DFT results

Calculations on the reaction HCOOH* + Cl* → HCOO* + HCl* on the Rh(100) surface with rev-vdW-DF2 (remark: this method missed its lab check; freeing the products takes more than this barrier; probably too high; no saddle, and the path may rise further; a reactant or product has no intact minimum) yield an energy of the proposed path's top above the separately adsorbed reactants of 1.03 eV.
With r²SCAN+rVV10 on r²SCAN geometries, we obtain for one impact of a neutral 50 eV Ar atom on GaN(0001) with 75% of a monolayer of Cl, counted per top Ga atom (incident along the normal, on a line that passes 1.65 Å from Cl 1.8 Å above the top and 1.91 Å from Cl 1.8 Å above the top, slab at 0 K, at the moment of the greatest force on the projectile) (remark: not checked against measurements; one trajectory, not a mean) a potential energy (relative to the slab at rest and the projectile far away) of 24.90 eV.
Calculations on Li migration by the vacancy mechanism in Ni2Al3 (P-3m1) (on Ni's site, paired with a vacancy of Ni) with r2SCAN (remark: not checked against measurements) yield a solute-vacancy binding energy (positive if they attract) of 0.06 eV.
With HISS, we obtain for a near-interface V_S–F defect in an a-Al₂O₃/ML MoS₂ stack (1.5 Å into the monolayer MoS2 from interface 1) (remark: one site in one model; a broken-symmetry spin state; not checked against measurements) a binding energy (positive if bound) relative to a free F atom (charge -1 before and after) of 3.51 eV.
With optB88-vdW//rev-vdW-DF2, we obtain for the reaction Cu(hfac)(cod)* → Cu(cyclo[CH2CH2CHCHCH2CHCHCH])(hfac)* + H* on Al-terminated θ-CuAl2(001) precovered with 13.7 H per nm² (1.83 nm² cell, cod: 1,5-cyclooctadiene, hfac: hexafluoroacetylacetonate) (remark: the same calculation in rev-vdW-DF2 missed its lab check on clean surfaces' barriers; the surface itself rearranges; the layer rearranges into a higher form than its reference, and a lower one may exist; may include a further rebuilding of the surface; it binds differently on the clean surface) an energy of the transition state less that on the clean surface, both relative to the gas of 0.63 eV.
With HSE06, we obtain for Ir on Be's site in wurtzite BeO (P63mc) a distance from the Ir atom to its nearest neighbour, O (charge +3) of 1.81 Å, a displacement of the Ir atom from the lattice site (charge +3) of 0.28 Å, a distance from the Ir atom to its nearest neighbour, O (charge +2) of 1.89 Å, a displacement of the Ir atom from the lattice site (charge +2) of 0.30 Å, a distance from the Ir atom to its nearest neighbour, O (charge +1) of 1.97 Å and a displacement of the Ir atom from the lattice site (charge +1) of 0.26 Å.
With PW6B95-D3(BJ)//ωB97X-D3(BJ), we obtain for the reactant complex of the gas-phase ligand exchange WBr5 + SiH(CH3)3 → WHBr4 + SiBr(CH3)3 (doublet) (remark: not checked against measurements; strong spin-orbit coupling is left out) an enthalpy at 298 K relative to the separated reactants of -54.8 kJ/mol.
Calculations on perovskite BaZrO₃ with 1 In_Zr and 1 Nb_Zr substitutions in 8 formula units (lowest arrangement found, stress-free, space group P-1) with DD-PBE0 on r²SCAN+rVV10 geometries (remark: not checked against measurements; its symmetry isn't settled) yield a calculated band gap of 4.3 eV.
Calculations on InMe3 adsorbed on AlN(0001), with three F for every four top Al atoms (coverage 1.00 per nm², intact) with HSE06-D3//r²SCAN+rVV10 (remark: not checked against measurements; partly dissociated, with a bond stretched by over 18%; the slab has an unscreened polarization field; at best metastable, as a reacted form is lower in r2SCAN+rVV10; a bond of the surface opens) yield an adsorption energy (negative if bound) of -2.71 eV.
Calculations on SiHCl₂ adsorbed on a silicon-terminated C54 TiSi₂(111) surface already carrying 10.3 CH₃ per square nanometer (1.36 nm² cell) with RPBE//rev-vdW-DF2 (remark: the same calculation in rev-vdW-DF2 missed its lab check on clean surfaces; the surface itself rearranges; includes a transfer of charge that depends on the cell, and is probably overstated; the layer has a lower arrangement that the search missed; may include a further rebuilding of the surface; it binds differently on the clean surface) yield a change in adsorption energy from the clean surface (positive if weaker) of 1.50 eV.
With r²SCAN+rVV10, we obtain for the reaction SbH3(g) → SbH2* + H* (dissociative adsorption; SbH2 goes to the Ga atom and H to the As atom) at two bonded surface atoms (bare Ga and bare As) on bare GaAs(110) surface (1.35 nm² cell) a zero-point correction to the activation barrier (from the adsorbed state) of -0.08 eV, a zero-point correction to the transition-state energy (relative to the separated reactants) of -0.03 eV, a zero-point correction to the adsorption energy before reaction of 0.05 eV and a zero-point correction to the reaction energy (from the separated reactants to the product) of 0.04 eV.
Calculations on (CH₃)₃CNH₂(ads) → CH₃C(CH₂)(CH₃)NH₂(ads) + H(ads) on Ru(0001) with 1.3 nm⁻² of preadsorbed 1,5-cyclooctadiene (1.59 nm² cell, cod: 1,5-cyclooctadiene) with harmonic transition-state theory on r²SCAN+rVV10//rev-vdW-DF2 (remark: the same calculation in rev-vdW-DF2 missed its lab check on clean surfaces' barriers; any barrier to entering the layer is left out; may be too fast, as any rise to the separated fragments isn't counted) yield a log10 of the reaction probability per collision from the gas (300 °C, if the layer doesn't block it) of 0.0.
Calculations on the etch step (*Ge)(*GeH)2GeF + HCl(g) → (*GeH)2GeClF + *GeH (HCl breaking the Ge-Ge back bond) on Ge(110) with a single hydrogen atom chemisorbed on each first-layer germanium atom (1.36 nm² cell) with RPBE//r²SCAN+rVV10 (remark: r2SCAN+rVV10 missed its lab check on barriers) yield an activation barrier (from the adsorbed state) of 1.95 eV, a transition-state energy (relative to the separated reactants) of 1.89 eV and a reverse barrier of 1.76 eV.
Calculations on the aqueous cleavage of the Si-O bond of Si(OSiH3)2(OH)-OH (a cluster model of SiO2) by HO2⁻ (keeping its O-O bond) (3 further explicit waters, etchant at 1 mol/L, associative path) with PBE0-D3(BJ)/SMD//B3LYP-D4 (remark: this method missed its lab check) yield a Gibbs energy of the reactant complex relative to the separated reactants (25 °C) of -22.2 kJ/mol, a Gibbs energy of the first transition state relative to the separated reactants (Si-O forms, 25 °C) of 33.5 kJ/mol, a Gibbs energy of the first intermediate relative to the separated reactants (adduct, 25 °C) of 12.1 kJ/mol, a Gibbs energy of the second intermediate relative to the separated reactants (adduct, 25 °C) of 47.2 kJ/mol, a Gibbs energy of the third transition state relative to the separated reactants (Si-O breaks, 25 °C) of 53.3 kJ/mol and a Gibbs energy of the product complex relative to the separated reactants (25 °C) of -4.7 kJ/mol.
With LAK on r²SCAN geometries, we obtain for an In atom (neighbours O at 2.13, 2.14, 2.18, 2.23 and 2.24 Å; H at 1.95 Å; nearest metal Zn at 3.29 Å; 1.95 Å from the defect) at an O vacancy holding one H (charge -1; as H on metal; the missing O was bonded to 4 In; nearest metals In at 2.0 Å, In at 2.2 Å, In at 2.3 Å, In at 2.6 Å and Zn at 3.5 Å) in amorphous In-Zn-O with In:Zn = 2:1 (remark: such values missed their lab check, which had only other elements; a learned potential made the glass; it may ionize in a larger cell; metals trap two of the electrons, and in HSE06 such forms are almost never as stable as charge +1) a quadrupole coupling C_Q of ¹¹⁵In of -174 MHz and a field-gradient asymmetry η of 0.72.
With r2SCAN, we obtain for an O atom (bonded to 1 In and 2 Ga; 2.73 Å from the defect) at an O vacancy with one H 4.4 Å away (charge +1; as H on metal; the missing O was bonded to 1 In and 2 Ga; the metals nearest to the vacant site are Ga at 2.1 Å, Ga at 2.5 Å, In at 2.7 Å, In at 3.1 Å and Ga at 3.2 Å) in amorphous In-Ga-O with In:Ga = 2:1 (remark: such values missed their lab check; a learned potential made the glass) a quadrupole coupling C_Q of ¹⁷O of 4.53 MHz and a field-gradient asymmetry η of 0.44.